First-principles data

With GW (G₀W₀@r2SCAN), we obtain for HfS<sub>2</sub> (hafnium disulphide) (R-3m, rhombohedral) a theoretical band gap of 2.14 eV. Experimentally, HfS2 (P-3m1) has a band gap of 2.0 eV (indirect).
Calculations on Mg<sub>2</sub>PdAu<sub>6</sub> (C2/m, monoclinic) with HSE06 yield a theoretical band gap of 0.00 eV.
Calculations on Rb<sub>2</sub>KVS<sub>4</sub> (Pmmn, orthorhombic) with HSE06 yield a theoretical band gap of 2.31 eV.
Calculations on Hf<sub>4</sub>Al<sub>3</sub>C<sub>6</sub> (P6<sub>3</sub>/mmc, hexagonal) with r2SCAN yield a theoretical band gap of 0.00 eV.
Calculations on C32H36Br2N4 (P-1) with HSE06 yield a theoretical band gap of 1.53 eV.
With r2SCAN+rVV10, we obtain for Cs<sub>6</sub>InP<sub>3</sub> (P2<sub>1</sub>/m, monoclinic) a theoretical band gap of 1.42 eV.
Calculations on Fe<sub>2</sub>Ni<sub>5</sub>Pd<sub>2</sub> (C2/m, monoclinic) with HSE06 yield a theoretical band gap of 0.00 eV.
With HSE06, we obtain for Li<sub>2</sub>BeSiS<sub>4</sub> (I-4, tetragonal) a theoretical band gap of 4.24 eV.
With HSE06, we obtain for Cs2NiBr5 (I4mm) a theoretical band gap of 0.85 eV.
With GW (G₀W₀@r2SCAN), we obtain for CdCl2-type cadmium(II) bromide (R-3m, rhombohedral) a theoretical band gap of 4.85 eV. Experiment gives it a band gap of 4.5 eV.
With r2SCAN+rVV10, we obtain for Cs<sub>2</sub>NbTeS<sub>2</sub> (C2/m, monoclinic) a theoretical band gap of 1.04 eV.
With r2SCAN+rVV10, we obtain for RbAgHfTeSeS (P2<sub>1</sub>/m, monoclinic) a theoretical band gap of 0.00 eV.
Calculations on KZnAuSe<sub>2</sub> (Cmme, orthorhombic) with r2SCAN+rVV10 yield a theoretical band gap of 1.62 eV.
With HSE06, we obtain for Ca<sub>2</sub>PtH<sub>4</sub> (Pmmn, orthorhombic) a theoretical band gap of 1.54 eV.
With r2SCAN, we obtain for Ca2BiSbO6 (P21/m) a theoretical band gap of 1.18 eV.
Calculations on PrPtGa (Pnma, orthorhombic) with r2SCAN (remark: 4f levels left out) yield a theoretical band gap of 0.00 eV.
Calculations on La<sub>2</sub>Ti<sub>3</sub>O<sub>9</sub> (P2<sub>1</sub>, monoclinic) with HSE06 yield a theoretical band gap of 4.40 eV.
With HSE06, we obtain for RbSm2CuS4 (Cmcm) (remark: 4f levels left out) a theoretical band gap of 1.86 eV.
Calculations on Ta<sub>3</sub>GeB<sub>2</sub> (P6<sub>3</sub>/mmc, hexagonal) with r2SCAN yield a theoretical band gap of 0.00 eV.
With r2SCAN, we obtain for SnB<sub>2</sub>S<sub>4</sub> (P2<sub>1</sub>/c, monoclinic) a theoretical band gap of 1.98 eV.
Calculations on BaSc(AsO<sub>4</sub>)<sub>2</sub> (C2/m, monoclinic) with HSE06 yield a theoretical band gap of 2.56 eV.
Calculations on CsKS (Pnma, orthorhombic) with HSE06 yield a theoretical band gap of 3.59 eV.
Calculations on LaV<sub>2</sub>Ir<sub>2</sub> (I4/mmm, tetragonal) with r2SCAN yield a theoretical band gap of 0.00 eV.
Calculations on Cs<sub>2</sub>LiAlH<sub>6</sub> (P-3m1, trigonal) with HSE06 yield a theoretical band gap of 3.74 eV.